Calculations on MnCo5As [P4/mmm] with PBEsol+DMFT yield a largest lasting magnetic moment of any d shell in the paramagnetic regime of 1.238 Bohr magnetons, a largest unscreened (instantaneous) d-shell local moment of 2.390 Bohr magnetons and a QP mass enhancement of 1.931.
Calculations on ZrTiNi2Ge4 [P4mm, no. 99] with PBEsol+DMFT yield a largest lasting magnetic moment of any d shell in the paramagnetic regime of 0.149 Bohr magnetons, a largest unscreened (instantaneous) d-shell local moment of 1.625 Bohr magnetons and a QP mass enhancement of 1.226.
With PBEsol+DMFT, we obtain for YMo5 [P4/mmm, no. 123] a largest lasting magnetic moment of any d shell in the paramagnetic regime of 0.125 Bohr magnetons, a largest unscreened (instantaneous) d-shell local moment of 1.792 Bohr magnetons and a QP mass enhancement of 1.108.
With PBEsol+DMFT, we obtain for L12 CrPt3 [Pm-3m, no. 221] (+1.5% biaxial strain in the (001) plane, other dimensions held) a largest lasting magnetic moment of any d shell in the paramagnetic regime of 3.680 Bohr magnetons and a largest unscreened (instantaneous) d-shell local moment of 3.891 Bohr magnetons.
With PBEsol+DMFT, we obtain for TiZr2Si2 [P4/mbm, no. 127] a largest lasting magnetic moment of any d shell in the paramagnetic regime of 0.412 Bohr magnetons, a largest unscreened (instantaneous) d-shell local moment of 1.656 Bohr magnetons and a QP mass enhancement of 1.194.
Calculations on ScZnNiIn [F-43m] with PBEsol+DMFT yield a largest lasting magnetic moment of any d shell in the paramagnetic regime of 0.075 Bohr magnetons, a largest unscreened (instantaneous) d-shell local moment of 0.961 Bohr magnetons and a QP mass enhancement of 1.159.
Calculations on WMnIrRh [I-4m2, no. 119] with PBEsol+DMFT (remark: not the ground state) yield a largest lasting magnetic moment of any d shell in the paramagnetic regime of 3.065 Bohr magnetons and a largest unscreened (instantaneous) d-shell local moment of 3.358 Bohr magnetons.
Calculations on W3VN4 [P3m1, no. 156] with PBEsol+DMFT yield a largest lasting magnetic moment of any d shell in the paramagnetic regime of 0.396 Bohr magnetons, a largest unscreened (instantaneous) d-shell local moment of 1.741 Bohr magnetons and a QP mass enhancement of 1.193.
With PBEsol+DMFT, we obtain for BaNbNO2 [P4mm] a largest lasting magnetic moment of any d shell in the paramagnetic regime of 0.033 Bohr magnetons and a largest unscreened (instantaneous) d-shell local moment of 1.462 Bohr magnetons.
Calculations on Al2ScPd2 [C2/m, no. 12] (on the lattice of Mg2ScPd2) with PBEsol+DMFT yield a largest lasting magnetic moment of any d shell in the paramagnetic regime of 0.000 Bohr magnetons, a largest unscreened (instantaneous) d-shell local moment of 0.718 Bohr magnetons and a QP mass enhancement of 1.008.
Calculations on Hf3MoRu2 [P4/mmm, no. 123] with PBEsol+DMFT yield a largest lasting magnetic moment of any d shell in the paramagnetic regime of 0.228 Bohr magnetons, a largest unscreened (instantaneous) d-shell local moment of 1.771 Bohr magnetons and a QP mass enhancement of 1.116.
With PBEsol+DMFT, we obtain for Co4Si [I4/m, no. 87] (-1% uniaxial strain along [001]) a largest lasting magnetic moment of any d shell in the paramagnetic regime of 0.462 Bohr magnetons, a largest unscreened (instantaneous) d-shell local moment of 1.499 Bohr magnetons and a QP mass enhancement of 1.797.
Calculations on TiTa3Zr2N6 [R32, no. 155] with PBEsol+DMFT yield a largest lasting magnetic moment of any d shell in the paramagnetic regime of 0.240 Bohr magnetons, a largest unscreened (instantaneous) d-shell local moment of 1.464 Bohr magnetons and a QP mass enhancement of 1.114.
Calculations on Hf3TiN4 [Pmmm, no. 47] with PBEsol+DMFT yield a largest lasting magnetic moment of any d shell in the paramagnetic regime of 0.173 Bohr magnetons, a largest unscreened (instantaneous) d-shell local moment of 1.465 Bohr magnetons and a QP mass enhancement of 1.128.
Calculations on TiCuSiP [P4/nmm, no. 129] (on the lattice of ZrCuSiP) with PBEsol+DMFT yield a largest lasting magnetic moment of any d shell in the paramagnetic regime of 0.059 Bohr magnetons, a largest unscreened (instantaneous) d-shell local moment of 1.613 Bohr magnetons and a QP mass enhancement of 1.107.
With PBEsol+DMFT, we obtain for L12 Ni3Co [Pm-3m, no. 221] (+1.6% biaxial strain in the (001) plane) a largest lasting magnetic moment of any d shell in the paramagnetic regime of 1.430 Bohr magnetons, a largest unscreened (instantaneous) d-shell local moment of 1.802 Bohr magnetons and a QP mass enhancement of 3.073.